AuMnSc2C in P4/mmm, no. 123, under 4 GPa pressure | r²SCAN (remark: not the ground state) | density of states N(E) averaged over approximately EF ± 0.2 eV: 0.419 states/eV per atom | spin polarization near EF: 14.66 % | largest on-site spin moment: 3.181 Bohr magnetons
SrMgZn4 in P6/mmm | r²SCAN | density of states N(E) averaged over approximately EF ± 0.2 eV: 0.351 states/eV per atom | Drude plasma energy ħω_p averaged over directions: 5.705 eV | ħω_p,ab: 6.821 eV | bare c-axis plasma frequency ωp,c: 2.138 eV | (ρλ)_avg over directions: 14.33 10⁻¹⁶ Ω m² | basal-plane ρλ: 10.34 10⁻¹⁶ Ω m²
PtHfSi in P63mc, no. 186 | LDA (VWN) | density of states N(E) averaged over approximately EF ± 0.2 eV: 0.230 states/eV per atom
FeMnB2 in Amm2, no. 38, under biaxial strain of +4.5% in the (001) plane | LDA | density of states N(E) averaged over approximately EF ± 0.2 eV: 0.670 states/eV per atom | Fermi-surface average of vF: 2.590 10⁵ m/s | spin polarization near EF: -32.43 % | largest on-site spin moment: 1.826 Bohr magnetons | energy difference ΔE with respect to the unstrained lattice: 53.04 meV/atom | average in-plane normal stress (+ tensile, − compressive): 23.09 GPa
SrCuSn2Si in I4mm | PBEsol | density of states N(E) averaged over approximately EF ± 0.2 eV: 0.227 states/eV per atom | VRH shear modulus G: 29.91 GPa | E_Hill: 77.90 GPa | stiffness matrix element C11: 90.29 GPa | stiffness matrix element C12: 58.87 GPa | stiffness matrix element C13: 46.16 GPa
delafossite CoPdO2 in R-3m, no. 166 | HSE06 | density of states N(E) averaged over approximately EF ± 0.2 eV: 0.073 states/eV per atom
Pt5Ta in C2/m, no. 12, under biaxial strain of +3% in the (001) plane | LDA | density of states N(E) averaged over approximately EF ± 0.2 eV: 0.696 states/eV per atom
MgScCu4 in F-43m, on the lattice of MgYCu4 | PBEsol | density of states N(E) averaged over approximately EF ± 0.2 eV: 0.538 states/eV per atom | Drude plasma energy ħω_p averaged over directions: 4.643 eV | (ρλ)_avg over directions: 12.08 10⁻¹⁶ Ω m²